Simulation summary

Q: What does DD-r2SCAN give for a missing Zn atom in indium gallium zinc oxide InGaZnO4 (P2/m, #10) (ordered cation arrangement, net magnetization 1 μB (q = -1), 0 μB (q = -2)) (remark: one charge is never the lowest (negative U))?
A: The transition level above valence band (-1/-2) is 1.77 eV and the transition level below conduction band (-1/-2) is 2.31 eV.

Q: What does HSE06 hybrid DFT give for a Ta interstitial defect in 3R-MoS2 (R3m, #160) (remark: a lower state may be missing; spin-orbit coupling matters here, and is left out; a less sure level; may be too deep; less sure for a partly filled d or f shell; this method missed its lab check)?
A: The transition level above valence band (+1/0) is 1.18 eV and the transition level below conduction band (+1/0) is 0.16 eV.

Task: estimate the r2SCAN meta-GGA result for a Ti interstitial defect in m-HfO2 (μ_tot(q = 0) = 0 μB, μ_tot(q = -1) = 1 μB) (remark: the spin is unsure; this method missed its lab check).
Answer: transition level above valence band (0/-1) 4.29 eV and transition level below conduction band (0/-1) 0.30 eV

Q: What does DD-r2SCAN give for substitutional S on the N site in beta-Si3N4 (P63/m, #176) (most favourable atomic arrangement for each defect charge) (remark: a doubtful state; its two charges lie on unlike sites or axes; not checked against measurements)?
A: The transition level above valence band (-1/-3) is 5.35 eV, the pressure coefficient of the transition level's height above the valence band (-1/-3) is -24 meV/GPa and the pressure coefficient of the transition level's depth below the conduction band (-1/-3) is 38 meV/GPa.